| Formula | Symmetry | System | Theory | Remark | Result |
|---|---|---|---|---|---|
| orthorhombic SnGeO4 | Cmmm | +2% (001) biaxial strain, out-of-plane dimension fixed | CHGNet 0.3.0 (machine-learned potential) | - | lowest zone-centre optic mode frequency (negative when imaginary) 115.8 cm^-1 |
| 4H-zinc sulphide | - | initial symmetry P63mc, configuration 2 | rSCAN | doubtful: it includes the strain energy of another functional's geometry | energy relative to wurtzite -1.29 meV per atom |